Simulation summary

We ran DD-r2SCAN on Bi replacing La (Bi_La) in hexagonal La2O3 (No. 164) (spin state with total moment 0 μB for defect charge 0 and 1 μB for defect charge -1, metastable form of the defect at charge 0) (remark: one charge is never the lowest (negative U)) and found that its mass-weighted displacement ΔQ between the charge states (0/-1) is 5.10 amu^½ Å and its largest displacement of an atom between the charge states (0/-1) is 0.31 Å.
We ran DD-r2SCAN on Fe replacing Y (Fe_Y) in C-type Y2O3 (Y site with 6 O ligands, mean bond length 2.28 Å, net spin moment 5 μB when the charge is 0 and 4 μB when it is -1) and found that its mass-weighted displacement ΔQ between the charge states (0/-1) is 1.94 amu^½ Å and its largest displacement of an atom between the charge states (0/-1) is 0.19 Å.
When Mo replacing Al (Mo_Al) in wurtzite AlN (No. 186) (spin state with total moment 3 μB for defect charge 0 and 4 μB for defect charge -1, metastable form of the defect at charge 0) is calculated with HSE06, the mass-weighted displacement ΔQ between the charge states (0/-1) is 1.50 amu^½ Å and the largest displacement of an atom between the charge states (0/-1) is 0.12 Å.
When Li on Ga's site next to a vacancy of O in beta-Ga2O3 (C2/m) (on the Ga site with 4 O neighbours at a mean 1.84 Å and the O site with 3 Ga neighbours at a mean 1.91 Å, net spin 1 μB at charge +1 and 0 μB at charge 0) is calculated with HISS, the mass-weighted displacement ΔQ between the charge states (+1/0) is 2.59 amu^½ Å and the largest displacement of an atom between the charge states (+1/0) is 0.18 Å.
We ran HSE06 on the Si-Mg pair (Si_C–Mg_Si) in 4H-SiC (No. 186) (kk configuration on the C and Si sublattices, M = 1 μ_B (q = +1) and 0 μ_B (q = 0), metastable structure at q = +1) (remark: one charge is never the lowest (negative U)) and found that its mass-weighted displacement ΔQ between the charge states (+1/0) is 2.82 amu^½ Å and its largest displacement of an atom between the charge states (+1/0) is 0.38 Å.
When a substitutional Cr atom (Cr_C) in C (No. 227) (N↑ − N↓ equivalent to 2 μB at q = 0 and 1 μB at q = -1) is calculated with r2SCAN, the mass-weighted displacement ΔQ between the charge states (0/-1) is 0.18 amu^½ Å and the largest displacement of an atom between the charge states (0/-1) is 0.01 Å.
We ran r2SCAN on the P-Ca pair (P_N–Ca_Ga) in wurtzite GaN (No. 186) (spin state with total moment 1 μB for defect charge +2 and 0 μB for defect charge +1, metastable form of the defect at charge +2) (remark: it has rearranged away from the named sites; one charge is never the lowest (negative U); one charge would lose its carrier to a band) and found that its mass-weighted displacement ΔQ between the charge states (+2/+1) is 1.93 amu^½ Å and its largest displacement of an atom between the charge states (+2/+1) is 0.15 Å.
We ran HSE06 on Si_Hf near the a-HfO2/a-In3GaZn2O8 interface (2.5 Å deep in the a-HfO2 layer measured from interface 1, bonded to 8 O) (remark: one site in one model; involves a charge at which the stack's own anions bond to each other; not converged with the cell's size; this method missed its lab check; includes rebonding) and found that its mass-weighted displacement ΔQ between the charge states (+2/0) is 17.9 amu^½ Å.
We ran HISS on the vacancy-W pair (Vac_O–W_Hf) in baddeleyite-type HfO2 (O site with 3 Hf ligands, mean bond length 2.08 Å, net spin moment 1 μB when the charge is +3 and 2 μB when it is +2) (remark: the spin is unsure; the pair isn't bound at some charges) and found that its mass-weighted displacement ΔQ between the charge states (+3/+2) is 2.15 amu^½ Å and its largest displacement of an atom between the charge states (+3/+2) is 0.14 Å.
We ran r2SCAN on N replacing O (N_O) in m-ZrO2 (O site with 3 Zr ligands, mean bond length 2.09 Å, net spin moment 0 μB when the charge is +1 and 1 μB when it is 0) (remark: one charge is never the lowest (negative U)) and found that its mass-weighted displacement ΔQ between the charge states (+1/0) is 5.58 amu^½ Å and its largest displacement of an atom between the charge states (+1/0) is 0.88 Å.
When a single nitrogen vacancy near the interface of fully strained Al0.5Ga0.5N on (0001)-oriented GaN (3.5 Å from interface 1 into the Al0.5Ga0.5N facing the Ga-polar (0001) face of GaN, bonded to 2 Al plus 2 Ga) is calculated with HSE06 (remark: one site in one model; this method missed its lab check; includes rebonding), the mass-weighted displacement ΔQ between the charge states (+3/+1) is 7.0 amu^½ Å.
When B on Si's site next to P on Si's site in α-quartz SiO2 (P3221) (net spin 1 μB at charge +1 and 0 μB at charge 0, in a metastable form at charge 0) is calculated with HISS, the mass-weighted displacement ΔQ between the charge states (+1/0) is 2.19 amu^½ Å and the largest displacement of an atom between the charge states (+1/0) is 0.24 Å.